First-principles data

Calculations on the reaction MoCl5 → MoCl4* + Cl* at a full inhibitor layer of acetic acid (bound by AcOH → C2H3O* + O* + ½ H2; 3.9 per nm²) on clean molybdenum (110) surface (lateral cell area 1.54 nm², under 10 Pa of gas) with transition-state theory on optB88-vdW//r2SCAN+rVV10 (remark: not checked against measurements; from a constrained structure, not a true saddle; with estimated vibrations) yield a log10 of the reverse rate constant in s⁻¹ (400 °C) of 7.5 and a log10 of the reaction probability per collision (400 °C) of 0.0.
Calculations on the reaction Ru(EtCp)(NC4H4) → C11H12NRu* + H* (by C-H scission; Ru(EtCp)(NC4H4) = (ethylcyclopentadienyl)(pyrrolyl)ruthenium) at a full inhibitor layer of aniline (bound by aniline → C6H6N* + ½ H2; 1.9 per nm²) on clean ruthenium (0001) surface (lateral cell area 1.57 nm², under 10 Pa of gas) with transition-state theory on optB88-vdW//r2SCAN+rVV10 (remark: not checked against measurements; a spectator ligand has slipped on or left its metal; no path to this product was searched; the inhibitors move aside, over an unknown barrier; with estimated vibrations) yield a log10 of the reverse rate constant in s⁻¹ (250 °C) of 6.1.
Calculations on the reaction [CO2]H* + RuO4 → [CO2]ORuO2(OH)* at a full inhibitor layer of HCOOH (bound by HCOOH → CHO2* + ½ H2; 5.6 per nm²) on clean TiN (100) facet (lateral cell area 1.78 nm², under 10 Pa of gas) with transition-state theory on rev-vdW-DF2//r2SCAN+rVV10 (remark: not checked against measurements; its electronic state is in doubt; with estimated vibrations) yield a log10 of the reverse rate constant in s⁻¹ (250 °C) of -4.6 and a log10 of the reaction probability per collision (250 °C) of -3.7.
With transition-state theory on optB88-vdW//r2SCAN+rVV10, we obtain for the reaction [C4H10O3P]H* + Hf(MeCp)2Me(OMe) → [C4H10O3P]Hf(MeCp)2(OMe)* + CH4 (Hf(MeCp)2Me(OMe) = methoxo(methyl)bis(methylcyclopentadienyl)hafnium) at a full inhibitor layer of butylphosphonic acid (bound by BuPO3H2 → PC4H10O3* + ½ H2; 5.4 per nm²), less one molecule per cell, on clean tungsten (110) surface (lateral cell area 1.48 nm², under 10 Pa of gas) (remark: not checked against measurements; a spectator ligand has slipped on or left its metal; the reference layer relaxed to a lower form; with estimated vibrations) a log10 of the reverse rate constant in s⁻¹ (250 °C) of 7.6.
Calculations on the reaction HfCp(NMe2)3 → C11H22HfN3* + H* (by C-H scission; HfCp(NMe2)3 = (cyclopentadienyl)tris(dimethylamido)hafnium) at a full inhibitor layer of pyrrole (bound by pyrrole → C4H4N* + ½ H2; 4.0 per nm²) on bare Cu(111) (1.48 nm² cell, gas at 10 Pa) with transition-state theory on r2SCAN+rVV10 (remark: not checked against measurements; a product has no bond to the surface, and might desorb; an unconfirmed saddle; the inhibitors move aside, over an unknown barrier; with estimated vibrations) yield a log10 of the reverse rate constant in s⁻¹ (250 °C) of 8.1.
Calculations on the reaction O-H* + HfCp(NMe2)3 → O-Hf(C5H5)(NMe2)2* + HNMe2 (HfCp(NMe2)3 = (cyclopentadienyl)tris(dimethylamido)hafnium) on amorphous HfO2 with 6.7 OH per nm² (1.19 nm² cell, gas at 10 Pa) with transition-state theory on rev-vdW-DF2//r2SCAN+rVV10 (remark: this method missed its lab check on sticking probabilities; a lower path may exist; one patch of a glass that a learned potential made) yield a log10 of the reverse rate constant in s⁻¹ (250 °C) of 9.2 and a log10 of the reaction probability per collision (250 °C) of 0.0.
Calculations on the reaction O-H* + InCp → O-In* + CpH (InCp = (cyclopentadienyl)indium) on a-Al2O3 (7.2 OH/nm²) (lateral cell area 1.11 nm², under 10 Pa of gas) with transition-state theory on ωB97M-V//r2SCAN+rVV10 (remark: r2SCAN+rVV10 missed its lab check on sticking probabilities; one patch of a glass that a learned potential made; the slab has a lower form) yield a log10 of the reverse rate constant in s⁻¹ (250 °C) of 4.2 and a log10 of the reaction probability per collision (250 °C) of -3.9.
With transition-state theory on rev-vdW-DF2//r2SCAN+rVV10, we obtain for the reaction C7H5O2* + H* → PhCOOH at a full inhibitor layer of benzoic acid (bound by PhCOOH + NH2* → C7H5O2* + NH3; 4.3 per nm²) on amorphous Si3N4 with 4.3×10¹⁴ cm⁻² NH2 and 4.3×10¹⁴ cm⁻² NH (in-plane cell area 1.16 nm²) (remark: r2SCAN+rVV10 missed its lab check on layers' densities and losses; its edge-sharing tetrahedra may be unusually reactive; one patch of a glass that a learned potential made; other bonds change too; the saddle may be that of another motion; the slab has a lower form) a log10 of the reverse rate constant in s⁻¹ (250 °C) of 12.1.
Calculations on the reaction MoCl5 → MoCl5* (between the inhibitors) at a full inhibitor layer of acetic acid (bound by AcOH → C2H3O2* + ½ H2; 6.8 per nm²), less one molecule per cell, on clean cobalt (0001) surface (lateral cell area 1.47 nm², under 10 Pa of gas) with transition-state theory on r2SCAN+rVV10 (remark: not checked against measurements; from a constrained structure, not a true saddle; other bonds change too; the inhibitors move aside, over an unknown barrier; the top may be a constrained point on the way into the layer; with estimated vibrations) yield a log10 of the reverse rate constant in s⁻¹ (400 °C) of 2.9.
Calculations on the reaction O-H* + Ru(acac)3 → O-Ru(acac)2* + Hacac (Ru(acac)3 = tris(acetylacetonato)ruthenium) at a full inhibitor layer of bis(dimethylamino)dimethylsilane (bound by SiMe2(NMe2)2 + H* → SiC4H12N* + C2H7N; 2.1 per nm²) on amorphous SiO2 with 4.1 OH per nm² (1.45 nm² cell, gas at 10 Pa) with transition-state theory on optB88-vdW//r2SCAN+rVV10 (remark: not checked against measurements; one patch of a glass that a learned potential made; the slab has a lower form; with estimated vibrations) yield a log10 of the reverse rate constant in s⁻¹ (250 °C) of 7.0 and a log10 of the reaction probability per collision (250 °C) of -27.9.